Computed values

Calculations on an I atom (bonded to Hf, and to 2 Co of the surface; one of 3 alike) of intact adsorbed HfI4 on uncovered (0001) face of cobalt (coverage 1.19 per nm²) with r2SCAN+rVV10 yield an I-Hf bond distance of 2.94 Å, a shortest I(adsorbate)–Co(surface) bond length of 2.79 Å, a longest I–Co bond length to the surface of 2.80 Å and a Δz above the uppermost heavy atom of the adsorbate-free surface of 2.6 Å.